Calculated properties

Compound & Case & Method & Remark & Single stable charge state over the full range of E$_{F}$ in the Ge gap [e] \\
\hline
Ge dangling bond (backed by three O) after Cl addition, near the GeO$_{2}$/Ge(001) interface & distance from interface 2 into the amorphous GeO$_{2}$: 3.6 Å & HSE06 hybrid DFT & one site in one model; shallow levels aren't counted; a lower structure may be missing & 0.00 \\
oxygen vacancy near the HfO$_{2}$/Ge(001) interface & 1.1 Å into the amorphous HfO2 from interface 2, the lower (001) face of Ge against HfO2, at a site bonded to 1 Ge + 1 Hf & TASK & one site in one model; shallow levels aren't counted; includes a wider rearrangement of the stack; a nearby site is lower; a lower state of another sort isn't counted & 0.00 \\